{"compound": "Rh(CH2CHCH2)3* → Rh(CH2CHCH2)2* + CH2CHCH2* on Rh(111) precovered with 10.2 O atoms/nm²", "system": "cell cross-section 1.57 nm^2", "method": "r2SCAN+rVV10//rev-vdW-DF2", "remark": "the same calculation in rev-vdW-DF2 missed its lab check on clean surfaces' barriers; an adsorbed state may be short-lived; the path may rise further; only an estimate, as no saddle converged; the slab's lower magnetic state isn't used", "Ea from the adsorbed reactant [eV]": 0.21}
{"compound": "bare tetragonal SrTiO3(001), TiO2-ended", "system": "ordered monolayer of the carboxylic acid C7H6O2 (R-COOH → RCOO* + H*, R = phenyl, H* on a surface anion), surface density 3.3 molecules per nm², 1 in each cell", "method": "rev-vdW-DF2", "remark": "not checked against measurements", "SAM formation energy per molecule vs the unfunctionalized surface and gas-phase precursor (negative if exothermic) [eV]": -2.45, "area-normalized reaction energy with respect to the uncoated substrate and the vapor (negative values favorable) [eV/nm²]": -8.1}
{"compound": "clean monoclinic HfO2(001) surface", "system": "C atom (bonded to 3 H and Al, and to Hf of the surface) of intact adsorbed AlMe3, adsorbed at a surface density of 0.95 × 10¹⁴ per cm²", "method": "r2SCAN on r2SCAN+rVV10 geometries", "remark": "the surface is metastable, as it has a lower form; at best metastable, as a reacted form is lower", "Bader atomic charge q(C) in the electronic ground state [e]": -0.75, "atoms-in-molecules (AIM) charge on C with the core vacancy present and its charge counted [e]": -1.39, "gain in QTAIM electron population of the adsorbate due to the core hole (exaggerates the charge transfer)": 0.22}
{"compound": "β-Si3N4", "system": "C_Si center, total spin moment of 1 μB in the +1 charge state and 0 μB in the 0 charge state", "method": "hybrid DFT (HSE06)", "remark": "one vibration describes it poorly; such values missed their lab check", "effective phonon energy at charge +1, +1/0 configuration coordinate [meV]": 40, "S (q = 0, from the q = +1 geometry)": 22, "effective phonon energy at charge 0, +1/0 configuration coordinate [meV]": 73, "PL FWHM (0 K, electron capture, initial charge +1) [eV]": 0.44}